Task: estimate the r2SCAN ΔSCF result for the S–H complex (S_O–H_i) in quartz (SiO2) (space group No. 154) (charge -1, atom: S with 2 Si at 2.02 to 2.40 Å, part of the defect) (remark: such values missed their lab check, which had only other elements).
Answer: core-level S 2p binding-energy shift (relative to S on O's site at charge 0) -2.53 eV, initial-state part of the S 2p shift (relative to S on O's site at charge 0) -2.35 eV and final-state (screening) part of the S 2p shift (relative to S on O's site at charge 0) -0.18 eV

Task: estimate the LAK on r2SCAN geometries result for a Zn atom (bonded to 3 O and 1 H; to 4 O without the defect; 1.85 Å from the defect) at an O vacancy holding one H (charge +1; as H on metal; the missing O was bonded to 2 Ga and 1 Zn; nearest metals Ga at 1.8 Å, Zn at 2.0 Å, Ga at 2.8 Å, Zn at 3.2 Å and In at 3.3 Å) in amorphous InGaZnO4 (remark: such values missed their lab check; a learned potential made the glass).
Answer: quadrupole coupling C_Q of ⁶⁷Zn -31.4 MHz

Task: estimate the HSE06-D3(BJ)//r2SCAN+rVV10 result for the etch step (*Si)(*SiH)2SiF + HCl(g) → (*SiH)2SiClF + *SiH (HCl breaking the Si-Si back bond) on Si(110), with one H on each top Si atom (1.25 nm² cell) (remark: r2SCAN+rVV10 missed its lab check on barriers).
Answer: activation barrier (from the adsorbed state) 2.16 eV, transition-state energy (relative to the separated reactants) 1.91 eV and reverse barrier 2.46 eV

Q: What does r2SCAN on r2SCAN+rVV10 geometries give for the reaction P=O + H2O → P(OH)-OH of one molecule with one P=O bond in borophosphosilicate glass with three B and two P to 14 Si (modelled as Si28B6P4O75) (mean over 3 typical bonds) (remark: the same calculation in r2SCAN+rVV10 missed its lab check on reaction energies; the glass is a bond-switching model)?
A: The reaction energy (from the free gas and the empty glass, negative if favourable) is 0.13 eV.

Q: What does optB88-vdW//rev-vdW-DF2 give for *C2H5 + *O → *CH3CH + *OH on Ni(111) (remark: not checked against measurements)?
A: The reaction energy (each species adsorbed separately) is -0.03 eV.

Q: What does HSE06 + Boltzmann transport with a constant relaxation time give for gamma-SrRh2As2 (r2SCAN structure) (remark: the same calculation in r2SCAN missed its lab check on Hall coefficients for a constant mean free path; the mean Hall coefficient's sign depends on the scattering that is assumed)?
A: The ordinary weak-field Hall coefficient at 295 K (negative if electron-like) (field along a) is 1.73 ×10⁻¹⁰ m³/C, the ordinary weak-field Hall coefficient at 295 K (negative if electron-like) (field along c) is -0.516 ×10⁻¹⁰ m³/C and the ordinary weak-field Hall coefficient at 295 K (negative if electron-like) (averaged over directions) is 0.981 ×10⁻¹⁰ m³/C.

Task: estimate the r2SCAN+rVV10 result for the reaction N-H* + AlMe2(OiPr) → N-AlMe2* + iPrOH (AlMe2(OiPr) = isopropoxodimethylaluminium) on NH2/NH-terminated amorphous Si3N4 (4.3 NH2/nm², 4.3 NH/nm²) (1.16 nm² cell) (remark: not checked against measurements; its edge-sharing tetrahedra may be unusually reactive; one patch of a glass that a learned potential made; the slab has a lower form).
Answer: reaction energy (from the separated reactants to the adsorbed products) -1.64 eV, reaction energy (from the separated reactants to the separated products) -0.74 eV and desorption energy of the gaseous product 0.91 eV

Task: estimate the HISS result for a C dangling bond (backed by three Si, a C adatom over a second-layer C) near the interface of SiO2 on the polar faces of 4H-SiC (0.4 Å into the amorphous SiO2 from interface 1, the Si face, (0001), of 4H-SiC against SiO2) (remark: one site in one model; the same calculation in HSE06 missed its lab check).
Answer: effective correlation energy U (charge 0) 0.95 eV

Task: estimate the rev-vdW-DF2//r2SCAN+rVV10 result for the reaction NH3(g) → N(surface) + 3/2 H2(g) on initially bare Mo(110), after adsorbing 3.6 N per nm² (0.84 nm² cell) (remark: r2SCAN+rVV10 missed its lab check).
Answer: mean reaction energy (from zero up to this coverage) -1.04 eV

Q: What does r2SCAN+rVV10 give for one Ru atom adsorbed on the Ir(111) slab with an applied equibiaxial tensile strain of 1.5% (remark: this method missed its lab check on metal adatoms; the program warned about an electronic state; functionals disagree on its spin)?
A: The adsorption energy from the free atom (negative if bound) is -5.108 eV.

Q: What does r2SCAN-D4//ωB97X-D3(BJ) (ωB97X-V for some structures) give for the gas-phase reaction Ru(C6H6) + C6H5OH → RuH(OC6H5)(C6H6) (second reactant: a molecular model of a phenolic hydroxyl; surface modeled: an oxidised carbon mask, or a resist) (remark: not checked against measurements; another of the model's groups binds in the highest saddle, which may lie too low)?
A: The activation enthalpy at 298 K (from separated reactants, triplet path) is -31.6 kJ/mol.

Task: estimate the r²SCAN result for an O atom (bonded to 4 In; 3.29 Å from the defect) at an O vacancy (charge 0; the missing O was bonded to 4 In; nearest metals In at 1.9 Å, In at 2.1 Å, In at 2.3 Å, In at 2.3 Å and In at 3.4 Å) in amorphous In-Ga-Zn oxide (In:Ga:Zn = 10:1:1) (remark: not checked against measurements; a learned potential made the glass; with the core hole its sign may differ).
Answer: initial-state O 1s binding-energy shift (relative to its element's mean in the defect-free film) -0.27 eV and initial-state O 1s binding-energy shift (relative to the same atom without the defect) 0.06 eV

Task: estimate the HISS result for a N vacancy (V_N) in Si2N2O (space group No. 36) (net spin 0 μB at charge +1 and 1 μB at charge 0) (remark: the same atoms are lower as another defect; such values missed their lab check).
Answer: relaxation energy (charge +1, from the geometry of charge 0) 1.41 eV, Huang Rhys factor (charge +1, from the geometry of charge 0) 39, effective phonon energy (charge +1, along the +1/0 configuration coordinate) 31 meV, relaxation energy (charge 0, from the geometry of charge +1) 1.55 eV, Huang Rhys factor (charge 0, from the geometry of charge +1) 39 and effective phonon energy (charge 0, along the +1/0 configuration coordinate) 36 meV

Task: estimate the r2SCAN+rVV10 result for Zr(NEtMe)4 adsorbed on hydroxylated anatase TiO2(001), with 4.7 terminal OH per nm² (coverage 0.39 per nm², intact) (remark: not checked against measurements; the gap nearly closes, so it's sensitive to the cell and method; the real surface's reconstruction is left out; at best metastable, as a reacted form is lower in r2SCAN+rVV10).
Answer: adsorption energy (negative if bound) -1.22 eV

Task: estimate the r²SCAN result for the Ru_Cu + H_i defect complex in Cu (space group No. 225) (108-site supercell, 1.73 Å apart, sharing 4 host neighbours, H beside 5 Cu) (remark: not checked against measurements).
Answer: binding energy (positive if they attract) 0.311 eV

Task: estimate the r2SCAN+rVV10 result for a Pca2_1 ZrO2 (101) slab in vacuum (8 cation layers) (polar axis c, 1×2 cell, with 1 × (OH⁻ added on the positive face and H⁺ added on the negative face) per 74 Å² cell) (remark: not checked against measurements).
Answer: mean bond length of O bound to 2 cations (at the polarization's positive face) 2.01 Å, mean Bader charge of O bound to 2 cations (at the polarization's positive face) -1.27 e, mean bond length of O bound to 3 cations (at the polarization's positive face) 2.14 Å, mean Bader charge of O bound to 3 cations (at the polarization's positive face) -1.33 e, mean bond length of OH bound to 2 cations (at the polarization's positive face) 2.25 Å and mean Bader charge of OH bound to 2 cations (at the polarization's positive face) -0.69 e